{"formula": "ZrNiBC", "sg": "P4/nmm", "xc": "r2SCAN", "net magnetic moment [μB per atom]": 0.0}
{"formula": "copper aluminum diselenide", "sg": "No. 112", "xc": "r2SCAN", "net magnetic moment [μB per atom]": 0.0}
{"formula": "Ba2CaBi2", "sg": "Cmc21", "xc": "r²SCAN+rVV10", "net magnetic moment [μB per atom]": 0.0}
{"formula": "Na2Ni5Co2O14", "sg": "C2", "xc": "r²SCAN+rVV10", "net magnetic moment [μB per atom]": 0.0}